Simulation summary

1. NH4In(HPO3)2 [P63mc], holes: HSE06+SOC S at carrier concentration 1e+18 cm⁻³ and T = 600 K 699 uV/K, S at carrier concentration 1e+19 cm⁻³ and T = 600 K 500 uV/K, S at carrier concentration 1e+20 cm⁻³ and T = 600 K 302 uV/K, S at carrier concentration 1e+21 cm⁻³ and T = 600 K 109 uV/K
2. tetragonal Ba4Sn3O10 [No. 139], holes: HSE06+SOC S at carrier concentration 1e+18 cm⁻³ and T = 600 K 821 uV/K, S at carrier concentration 1e+19 cm⁻³ and T = 600 K 623 uV/K, S at carrier concentration 1e+20 cm⁻³ and T = 600 K 424 uV/K, S at carrier concentration 1e+21 cm⁻³ and T = 600 K 226 uV/K
3. tetragonal BaHfOS2 [No. 123], holes: r2SCAN+SOC S at carrier concentration 1e+18 cm⁻³ and T = 600 K 750 uV/K, S at carrier concentration 1e+19 cm⁻³ and T = 600 K 553 uV/K, S at carrier concentration 1e+20 cm⁻³ and T = 600 K 357 uV/K, S at carrier concentration 1e+21 cm⁻³ and T = 600 K 178 uV/K
4. rhombohedral RbAuF6 [No. 148], holes: HSE06+SOC (remark: The holes are so heavy that they may hop rather than move in bands, which the calculation assumes) S at carrier concentration 1e+18 cm⁻³ and T = 600 K 853 uV/K, S at carrier concentration 1e+19 cm⁻³ and T = 600 K 654 uV/K, S at carrier concentration 1e+20 cm⁻³ and T = 600 K 456 uV/K, S at carrier concentration 1e+21 cm⁻³ and T = 600 K 253 uV/K
5. svyatoslavite (CAS2), holes: HSE06+SOC (remark: The holes are so heavy that they may hop rather than move in bands, which the calculation assumes) S at carrier concentration 1e+18 cm⁻³ and T = 600 K 758 uV/K, S at carrier concentration 1e+19 cm⁻³ and T = 600 K 560 uV/K, S at carrier concentration 1e+20 cm⁻³ and T = 600 K 362 uV/K, S at carrier concentration 1e+21 cm⁻³ and T = 600 K 168 uV/K
6. tetragonal Ca2Bi [No. 139], holes: r2SCAN+SOC (remark: The undoped crystal's own electrons and holes change the coefficient by 10 μV/K or more up to 10¹⁹ per cm³ at 300 K, up to 10²⁰ at 600 K and up to 10²¹ at 900 K, and the second set's often at heavier doping and lower temperature too. Those values, of which some even have their sign reversed, hang on the gap, and on giving electrons and holes the same relaxation time. r2SCAN usually makes a gap too narrow. HSE06 gives these bands a gap of 0.44 eV) S at carrier concentration 1e+18 cm⁻³ and T = 600 K -92 uV/K, S at carrier concentration 1e+19 cm⁻³ and T = 600 K -80 uV/K, S at carrier concentration 1e+20 cm⁻³ and T = 600 K 47 uV/K, S at carrier concentration 1e+21 cm⁻³ and T = 600 K 123 uV/K
7. tetragonal BaPdF4 [No. 140], CB electrons: r2SCAN+SOC S at carrier concentration 1e+18 cm⁻³ and T = 600 K -735 uV/K, S at carrier concentration 1e+19 cm⁻³ and T = 600 K -537 uV/K, S at carrier concentration 1e+20 cm⁻³ and T = 600 K -340 uV/K, S at carrier concentration 1e+21 cm⁻³ and T = 600 K -152 uV/K
8. RuP3 [P-1], electrons: r2SCAN+SOC (remark: The undoped crystal's own electrons and holes change the coefficient by 10 μV/K or more up to 10¹⁸ per cm³ at 900 K, and the second set's often at heavier doping and lower temperature too. Those values hang on the gap, and on giving electrons and holes the same relaxation time. r2SCAN usually makes a gap too narrow. HSE06 gives these bands a gap of 1.91 eV) S at carrier concentration 1e+18 cm⁻³ and T = 600 K -644 uV/K, S at carrier concentration 1e+19 cm⁻³ and T = 600 K -447 uV/K, S at carrier concentration 1e+20 cm⁻³ and T = 600 K -255 uV/K, S at carrier concentration 1e+21 cm⁻³ and T = 600 K -97 uV/K